Calculated properties

rhombohedral ZnSiS3 (R3m, rhombohedral), two-dimensional crystal, 1-layer slab | optB88-vdW | formation energy -0.56 eV/atom